crystal; space group; system; theory; remark; formation energy per atom [eV/atom]
Ti6Sn2Pt; P-62m, hexagonal; -; LAK; doubtful: it includes the strain energy of another functional's geometry; -0.4
Mg2ZnCoF8; P-1, triclinic; -; GGA-PBEsol; -; -2.7
Mn2Al; I4/mmm, tetragonal; -; rMS-RPBEl; doubtful: it includes the strain energy of another functional's geometry; -0.1
Na2ThF6; P-31m; -; r²SCAN; -; -3.8
Sc4CSe3; I4/mmm, tetragonal; -; DFT-LDA; -; -1.5
AlGa2S3; Cm, monoclinic; -; rev-vdW-DF2; -; -0.8
Ti2MoSb; P4/mmm; -; r²SCAN+SOC; -; -0.4
HfTiNi2SiGe; Cm, monoclinic; -; DFT-LDA; doubtful: it includes the strain energy of another functional's geometry; -0.8
Cu2Ni2Zn4SiGe; P2/m, monoclinic; -; GGA-PBEsol; -; -0.2
Ti10BC5Si4; P2/m; -; GGA-PBEsol; -; -0.9
Ti2CF2 MXene; -; nanosheet, 1 ML; r²SCAN; doubtful: it includes the strain energy of another functional's geometry; -2.4
Sr3LaAg2Zn2; Cm, monoclinic; -; GGA-PBEsol; -; -0.2